DFT results

PET-OMAD-S (machine-learned potential) run on tricalcium dinitride (Ca₃N₂) (P6₃/mmc) finished: shear modulus (Hill average) = 32.31 GPa, Young's modulus (Hill average) = 84.08 GPa, elastic constant C11 = 113.8 GPa, elastic constant C12 = 68.71 GPa, elastic constant C13 = 41.59 GPa, elastic constant C33 = 107.8 GPa
LDA run on trimagnesium dinitride (Mg₃N₂) (R-3c), at 8 GPa finished: volume = 11.0 Å³ per atom
HISS run on PdRuTi₄ (P4/mmm), -3% biaxial strain in the (001) plane finished: volume = 15.1 Å³ per atom
r2SCAN50 run on ZnCd₂O₃ (Cc), at 10 GPa finished: calculated smallest direct gap = 6.451 eV
HSE06 run on PbCd3S4 (Cm) finished: calculated smallest direct gap = 2.775 eV
r2SCAN run on WHfGe₂Si₂ (P4mm) finished: density = 10.10 g/cm³, mean distance to the nearest neighbour = 2.662 Å, lattice constant a = 3.289 Å, lattice constant c = 8.566 Å, mean distance from the Hf site to its 10 nearest neighbours = 2.849 Å
r2SCAN+D3(BJ) run on Pt₂ZrSSe₅ (P3m1) finished: lowest optical phonon at the zone centre (negative if imaginary) = 24.97 cm⁻¹
PBEsol run on MnPdLaGe₂ (I-4m2) finished: net magnetic moment = 0.73 μB per atom